Calculated properties

rev-vdW-DF2 gives an ordered monolayer of the sulfonic acid C8H18O3S (R-SO3H → RSO3* + ½ H2, R = octyl) on clean Pt(111) (4.28 molecules/nm², 2 per cell) (remark: not checked against measurements; includes a rearrangement of the surface) a ΔE_rxn per molecule (vs uncoated surface + gas, negative if favourable) of -1.08 eV and an areal reaction energy ΔE/A (uncoated surface and gas as reference, ΔE < 0 favorable) of -4.6 eV/nm².
BEEF-vdW on rev-vdW-DF2 geometries predicts that an ordered monolayer of the carboxylic acid C7H5F9O2 (R-COOH → RCOO* + ½ H2, R = 1H,1H,2H,2H-perfluorohexyl) on clean Au(111) (2.29 molecules/nm², 1 per cell) (remark: not checked against measurements; without the herringbone reconstruction) has a ΔE_rxn per molecule (vs uncoated surface + gas, negative if favourable) of 0.08 eV and a Φ_bare of 5.38 eV.
r2SCAN+rVV10 on rev-vdW-DF2 geometries predicts that an ordered monolayer of the carboxylic acid C5H10O2 (R-COOH → RCOO* + H*, R = butyl, H* on a surface anion) on β-Ga2O3, clean (010) surface (2.91 molecules/nm², 2 per cell) (remark: not checked against measurements; the uncoated surface has a lower, rebuilt form) has a ΔE_rxn per molecule (vs uncoated surface + gas, negative if favourable) of -3.19 eV.
rev-vdW-DF2 gives an ordered monolayer of the sulfonic acid C8H18O3S (R-SO3H → RSO3* + H*, R = octyl, H* on a surface anion) on adsorbate-free hexagonal-phase La2O3(0001) (3.74 molecules/nm², 2 per cell) (remark: not checked against measurements; includes a rearrangement of the surface) a ΔE_rxn per molecule (vs uncoated surface + gas, negative if favourable) of -3.14 eV and an areal reaction energy ΔE/A (uncoated surface and gas as reference, ΔE < 0 favorable) of -11.7 eV/nm².
optB88-vdW on rev-vdW-DF2 geometries gives an ordered monolayer of the alcohol C4H10O (R-OH → RO* + H*, R = butyl, H* on a surface anion) on bare monoclinic ZrO2(-111) (4.51 molecules per nm², 2 per cell) (remark: not checked against measurements; protons moved, so the layer isn't quite the equation's product) a ΔE_rxn per molecule (vs uncoated surface + gas, negative if favourable) of -1.70 eV.
rev-vdW-DF2 gives an ordered monolayer of the alkyne C14H26 (R-C≡CH → RCC* + ½ H2, R = dodecyl) on clean Rh(111) (4.02 molecules/nm², 1 per cell) (remark: not checked against measurements) a ΔE_rxn per molecule (vs uncoated surface + gas, negative if favourable) of -3.01 eV, an areal reaction energy ΔE/A (uncoated surface and gas as reference, ΔE < 0 favorable) of -12.1 eV/nm² and a Φ_bare of 5.47 eV.
BEEF-vdW on rev-vdW-DF2 geometries predicts that an ordered monolayer of the amine C18H39N (R-NH2 → RNH2*, R = octadecyl) on pristine (1-102) face of the α polymorph of Al2O3 (2.74 molecules/nm², 2 per cell) (remark: not checked against measurements) has a ΔE_rxn per molecule (vs uncoated surface + gas, negative if favourable) of -2.47 eV.
rev-vdW-DF2 predicts that an ordered monolayer of the amine C18H39N (R-NH2 → RNH2*, R = octadecyl) on clean Ni(111) (3.85 molecules/nm², 1 per cell) (remark: not checked against measurements) has a ΔE_rxn per molecule (vs uncoated surface + gas, negative if favourable) of -2.25 eV, an areal reaction energy ΔE/A (uncoated surface and gas as reference, ΔE < 0 favorable) of -8.7 eV/nm² and a Φ_bare of 5.38 eV.